formula, space group, case, functional, remark, result
LiFeHf2O6, R3, -, DFT-PBEsol, -, lowest optical phonon at the zone centre (negative if imaginary) 118.1 cm⁻¹
trigonal Zr2PtAl3, P3m1, lattice fixed to that of Ti2PtAl3, SevenNet-0 (machine-learned potential), -, lowest optical phonon at the zone centre (negative if imaginary) 46.14 cm⁻¹
monoclinic Ag2PbBr4, C2/m, -, DFT-r2SCAN, doubtful: it relaxed to a cell whose proportions differ from the given one's by over 8%, lowest optical phonon at the zone centre (negative if imaginary) 18.06 cm⁻¹; mean electronic relative permittivity 4.411; long-wavelength refractive index (mean over directions) 2.100
rhombohedral TiSiC2, R3m, ε_biax = +2% in the (0001) plane, DFT-PBEsol, -, lowest optical phonon at the zone centre (negative if imaginary) 87.20 cm⁻¹
CaGeO3 perovskite, Pnma, -1.5% biaxial strain in the (100) plane, DFT-PBEsol, -, lowest optical phonon at the zone centre (negative if imaginary) 145.2 cm⁻¹; mean electronic relative permittivity 4.483; long-wavelength refractive index (mean over directions) 2.117
cubic VFeCoGa, F-43m, ε_biax = +1.6% in the (001) plane, SevenNet-0 (machine-learned potential), -, lowest optical phonon at the zone centre (negative if imaginary) 49.87 cm⁻¹
trigonal LaZrCo2Ge2, P-3m1, -, DFT-r2SCAN, -, lowest optical phonon at the zone centre (negative if imaginary) 101.2 cm⁻¹
orthorhombic WNi2, Immm, ε_biax = -2% in the (001) plane, DFT-PBEsol, -, lowest optical phonon at the zone centre (negative if imaginary) 155.1 cm⁻¹
rhombohedral Au3InSnBi, R3, -, MACE-MPA-0 (machine-learned potential), -, lowest optical phonon at the zone centre (negative if imaginary) 25.66 cm⁻¹
Tl2S, P-3m1, -, optB86b-vdW, doubtful: it relaxed to a cell whose proportions differ from the given one's by over 8%, lowest optical phonon at the zone centre (negative if imaginary) 50.23 cm⁻¹
orthorhombic Cu2GeS2Se, Imm2, ε_biax = -0.5% in the (001) plane, DFT-r2SCAN, -, lowest optical phonon at the zone centre (negative if imaginary) 68.33 cm⁻¹
trigonal Y2O2Se, P-3m1, -, DFT-r2SCAN, -, lowest optical phonon at the zone centre (negative if imaginary) 139.3 cm⁻¹; mean lattice thermal conductivity at 300 K 15.23 W/(m K); lattice thermal conductivity across the c axis at 300 K 15.94 W/(m K); lattice thermal conductivity along the c axis at 300 K 13.80 W/(m K); mean lattice thermal conductivity at 300 K with a single isotope of each element 15.85 W/(m K)